Simulation summary

Task: estimate the r2SCAN result for CaYPS (space group No. 160).
Answer: G-modulus 50.2 GPa, Young's modulus E 122 GPa, Poisson ratio 0.21, density 3.42 g/cm3, hydrostatic bulk modulus 70.5 GPa and universal elastic anisotropy (A$_{U}$) 0.16

Task: estimate the r2SCAN result for Rh$_{2}$ZnGe (space group No. 225).
Answer: G-modulus 66.5 GPa, Young's modulus E 180 GPa, Poisson ratio 0.36, density 10.6 g/cm3, hydrostatic bulk modulus 208 GPa and universal elastic anisotropy (A$_{U}$) 0.01